Simulation summary

Ni2TaSi2 (Fmmm)
functional: HISS
mean atomic volume: 12.4 Å³ per atom

Ag3AsS4 (Pmn21), Ta substituting for Ag (site 2 of 2), 1 in 12
functional: hybrid DFT (HSE06)
calculated largest gap near E_F: 0.812 eV
calculated energy gap between occupied and unoccupied states: 0.665 eV

Hf6N5 (C2/m)
functional: hybrid DFT (HSE06)
calculated bandgap: 0.00 eV

TaTlFr2O4 (Imm2), neutral missing tantalum atom (v(Ta)), 32-atom supercell, elemental reference states
functional: hybrid DFT (HSE06)
remark: doubtful: it includes the strain energy of another functional's geometry
defect formation energy: 16.96 eV

Al2ScN3 (P3m1), neutral missing aluminum atom (v(Al)) (site 1 of 4), 48-site supercell
functional: DFT (r2SCAN)
calculated energy gap between occupied and unoccupied states: 0.000 eV

Al4Ga2N3P3 (Cm), neutral missing aluminum atom (v(Al)) (site 4 of 4), 48-site supercell
functional: DFT (PBEsol)
remark: doubtful
total spin magnetic moment of the cell: 0.292 μB
highest spin moment of any atom: 0.026 μB

Zn6S5Se(10-10) surface (P31m), 17.2 Å thick layer
functional: PET-OMAD-S (machine-learned potential)
surface formation energy: 0.45 J/m^2

Sn3RuSr (I4mm)
functional: DFT (r2SCAN)
calculated bandgap: 0.00 eV

InZr2(11-20) surface (P6_3/mmc), 10.0 Å thick layer
functional: DFT (LDA)
calculated bandgap: 0.00 eV

Ni2PtFe2 (P4mm), aluminum dopant on a nickel site (Al(Ni)) (site 1 of 4), 12.5% Al doping
functional: DFT (PBEsol)
unit-cell edge length a: 2.590 angstrom
cell parameter along the c axis: 17.80 angstrom
⟨d_NN⟩ (dopant site, 12-fold coordination): 2.561 angstrom
volumetric strain based on volume per atom: 0.964 %

CaLaYAg (P4mm), (110) surface, 10.2 Å film
functional: DFT (r2SCAN)
surface formation energy: 0.72 J/m^2

Zn2Hf3(101) surface (P4/mmm), 9.5 Å thick layer
functional: hybrid DFT (HSE06)
remark: doubtful: it includes the strain energy of another functional's geometry
surface formation energy: 1.96 J/m^2

Ta2ThO7 (P-1), neutral missing oxygen atom (v(O)) (site 4 of 7), 40-site supercell
functional: BEEF-vdW
remark: doubtful: the moment doesn't fit the electron count, so bands are partly filled on this k-mesh
total spin magnetic moment of the cell: 0.667 μB
highest spin moment of any atom: 0.125 μB

Li2TeCl6 (P-31m), ultrathin sheet, 3-layer
functional: r2SCAN+D3(BJ)
calculated smallest valence-to-conduction band gap at the same k-point: 3.074 eV

GaInB2N4 (I-42m), neutral missing nitrogen atom (v(N)), 32-site supercell
functional: DFT (PBEsol)
calculated largest gap near E_F: 1.330 eV
calculated energy gap between occupied and unoccupied states: 0.000 eV

Cd3Mg2Se5 (Cm), bismuth dopant on a selenium site (Bi(Se)) (site 1 of 5), 1 out of 15
functional: hybrid DFT (HSE06)
remark: doubtful: a hybrid seldom loses a moment, so this one has probably kept a false state from its start
calculated largest gap near E_F: 1.043 eV
calculated energy gap between occupied and unoccupied states: 0.000 eV
total spin magnetic moment of the cell: 0.000 μB
highest spin moment of any atom: 0.000 μB